Computed values

ωB97M-V/SMD//B3LYP-D4 run on first saddle point on the aqueous acid-hydrolysis path with H3O⁺ for In-P bond cleavage in the InP model cluster In(OH)2(H2O)-PH2, no further explicit waters, etchant at 1 mol/L, hydrolysis; at this point: 2 H transfers finished: Wiberg bond order (WBO) of the indium–phosphorus bond to the leaving group = 0.77, IAO charge on the central In atom = 1.50 e, leaving-phosphorus IAO charge = -0.02 e